1. O interstitial in amorphous In-Zn-O (In:Zn = 5:1), at a site where it rests at charge 0 as a peroxide ion, with O bonded to Zn at 1.98 Å, Zn at 2.05 Å, In at 2.22 Å, and O bonded to Zn at 2.01 Å, In at 2.42 Å, In at 2.44 Å: r²SCAN (remark: a learned potential made the glass; not checked against measurements, and a related check on crystals missed; a single hole may be bound too weakly; one site in one model; includes a lasting rearrangement of the glass) effective correlation energy U_eff -0.78 eV
2. SiO2/Si0.75Ge0.25(001) stack with the Si0.75Ge0.25 coherently strained to silicon, O atom (bonded to 2 Si at 1.60 to 1.61 Å with an angle of 146°; 3.8 Å from the defect's centre; 5.6 Å into the amorphous SiO2 from the interface) at interstitial H (charge -1; 4.3 Å into the amorphous SiO2 from the interface) in a stack: PBEsol ΔSCF on HSE06 geometries (remark: atoms' shifts narrowly missed their lab check; one small model of the interface; the alloy is an ordered stand-in) ΔEB(O 1s) relative to the same atom in the defect-free system -0.56 eV, initial-state O 1s binding energy shift relative to the same atom in the defect-free structure -0.56 eV, final-state contribution to the O 1s core-level shift relative to the same atom without the defect 0.00 eV
3. gaseous CoHI(CO)3: ωB97X-D3(BJ) electric dipole magnitude 3.55 D
4. otherwise clean Si(001)-2×1, reaction H* + H* → H2(g) (recombinative desorption) at the two atoms of one dimer (Si-H and Si-H), 2.36 nm² cell: transition-state theory on RPBE//r²SCAN+rVV10 (remark: r2SCAN+rVV10 missed its lab check on barriers) log₁₀ of the first-order rate constant for barrier crossing at 400 °C, in s⁻¹ -3.4, log₁₀ of the first-order rate constant for barrier crossing at 600 °C, in s⁻¹ 0.5, log₁₀ of the first-order rate constant for barrier crossing at 800 °C, in s⁻¹ 2.9, log₁₀ of the first-order rate constant for barrier crossing at 1000 °C, in s⁻¹ 4.6
5. Zr4Al3 (P6/mmm), averaged over orientations, single crystal with fully diffuse surfaces: PBEsol + a Boltzmann size-effect model (remark: not checked against measurements; its bulk resistivity comes from a calculation that missed its lab check) ρ(295 K) of a square wire, w = h = 5 nm 61.6 uOhm cm, ρ(295 K) of a square wire, w = h = 10 nm 44.0 uOhm cm, ρ(295 K) of a square wire, w = h = 20 nm 35.3 uOhm cm, ρ(295 K) of a square wire, w = h = 50 nm 30.4 uOhm cm
6. gaseous In(acac)⁺, doublet, cation of: (acetylacetonato)indium: ωB97X-D3(BJ) center–ligand internuclear distance R(In–O) 2.493 Å, O-In-O bond angle 70 °
7. gas-phase ion-pair formation e⁻ + InMe3(NHMe2) → InMe2(NHMe2)⁺ + CH3⁻ + e⁻: r²SCAN-D4//ωB97X-D3(BJ) (remark: not checked against measurements) minimum energy thermochemically required for the reaction at 0 K 7.69 eV
8. Al7BN8 (Cm), interstitial P, an ordered alloy: r²SCAN with HSE06 band edges (remark: a lower state may be missing) zero-phonon line (ZPL) for electron capture at q = +2 2.78 eV, Franck–Condon shift for electron capture at charge +2 2.69 eV
9. MoSi2, step along [1-10] on the (110) surface, C11b structure, unreconstructed, one layer high, from the vicinal (1 1 -1) surface with terraces 7.8 Å wide, third lowest-energy edge termination in PBEsol at midway chemical potentials, whose least coordinated atom is Mo with 5 neighbours, with 1 fewer Si atom per period than the crystal and its terraces would have: LDA on rescaled PBEsol geometries (remark: the same calculation in r2SCAN+rVV10 missed its lab check) step energy per repeat unit at the midpoint of the pure-element chemical potential limits 1562 meV, step energy per unit length at chemical potentials midway between the pure-element limits 347.3 meV/Å, step formation energy per period in the Mo-rich limit (μ_Mo of pure Mo) 1126 meV, step formation energy per period in the Si-rich limit (μ_Si of pure Si) 1998 meV
10. gaseous OtBu, name: tert-butoxyl radical: binary-encounter-Bethe (BEB) theory on Hartree-Fock orbitals with an ωB97M-V threshold maximum total EI cross section 11.4 Å²
11. β-Si3N4(0001) (NH2: 6.0 nm⁻², NH: 6.0 nm⁻²), etch step (*N)2(*NH)Ge(NH2) + HF(g) → (*N)2(*NH)GeF + NH3(g) (HF replacing NH2; Ge in place of the reacting Si atom), periodic slab with a lateral area of 1.50 nm²: HSE06-D3(BJ)//r²SCAN+rVV10 (remark: r2SCAN+rVV10 missed its lab check on barriers; a higher saddle may lie on the way; the saddle covers only a later part of the step; the saddle covers only part of the step) backward activation energy Ea,b (adsorbed products as reference) 1.21 eV
12. amorphous oxide of In and Ga in the atomic ratio 1:2, In atom (bonded to 5 O at 2.06 to 2.34 Å), defect-free, melt-quenched sample 1: LAK on r²SCAN geometries (remark: such values missed their lab check, which had only other elements; a learned potential made the glass) ¹¹⁵In quadrupole coupling C_Q (eQV_zz/h) -169 MHz
13. CsCl-type NiAl(110) / 4 atomic planes of W2N (fcc metal with ordered N in half of its octahedral holes)(001) / CsCl-type NiAl(110) junction, layers given from bottom to top, coincidence supercell of 3:2:3 surface cells, strain ≤ 3.7%, close-packed directions rotated by 11° then 11° from one crystal to the next: r²SCAN (remark: an idealized interface) interfacial separation between W2N and the overlying NiAl 2.32 Å, closest N-Al approach between the W2N and the upper NiAl 2.23 Å, closest N-Ni approach between the W2N and the upper NiAl 3.29 Å, closest W-Al approach between the W2N and the upper NiAl 2.65 Å, closest W-Ni approach between the W2N and the upper NiAl 2.44 Å
14. wurtzite AlN with Mg on 25% of the cation sites and Ta on 12.5% of the cation sites, (0001) film at 0% biaxial strain, one quasi-random Al30Mg12Ta6N48 cell, uniform polarization reversal through the layered hexagonal structure: PBEsol (remark: the same calculation in r2SCAN+rVV10 missed its lab check; real films switch at far lower fields) intrinsic coercive field from the maximum slope of the switching path, forward 19.1 MV/cm, intrinsic coercive field from max. dE/dP along the path, backward switching 17.9 MV/cm
15. non-crystalline InGaZnO4 formed by cooling at 3 kelvin per picosecond, O atom (bonded to 1 In, 2 Ga and 1 Zn; 2.87 Å from the defect) at an O vacancy holding one H (charge +1; as H on metal; the missing O was bonded to 2 In and 1 Ga; nearest metals Ga at 1.8 Å, In at 2.0 Å, In at 2.4 Å, Zn at 3.2 Å and Zn at 3.3 Å): r²SCAN (remark: not checked against measurements; a learned potential made the glass; without the cell's charged background, about 0.2 eV higher per unit of positive charge; with the core hole its sign may differ) initial-state contribution to the O 1s binding energy shift from the average over O atoms in the defect-free film 1.02 eV, initial-state contribution to the O 1s binding energy shift, referenced to the same atom with no defect present 0.16 eV
16. first transition state in the aqueous cleavage of the Si-Si bond of SiH2(SiH3)-SiH3 (a cluster model of silicon) by H2F3⁻, 3 further explicit waters, etchant at 1 mol/L, associative path; at this point: Si-F forms and 2 H transfers: ωB97M-V/SMD//B3LYP-D4 bond order (Wiberg) of the Si–Si linkage to the departing fragment 0.99, charge of the central Si in Knizia's intrinsic atomic orbital scheme 0.40 e, intrinsic atomic orbital (IAO) charge of the departing silicon 0.36 e, Wiberg bond index (WBI) for the incipient Si–F bond 0.18